| Compound | Space group | System | Theory | Remark | Minimum stable charge q_min [e] |
|---|---|---|---|---|---|
| ScAl7N8 | Cm | Pb replacing Al (PbAl), ordered alloy, Wyckoff position 2a, coordinated by 4 N at an average distance of 1.91 Å | r²SCAN with HSE06 band edges | a charge may not be stable; this method missed its lab check | -2 |
| HZO (HfZrO4) | Cmmm | Co at an interstitial site (Co_{i}) | HSE06 | a lower state may be missing; a further charge may be stable; this method missed its lab check | -1 |
| Al7BN8 | Cm | interstitial Ta, an ordered alloy | r²SCAN with HSE06 band edges | a lower state may be missing; a charge may not be stable; the carriers may be the host's own; a further charge may be stable | -2 |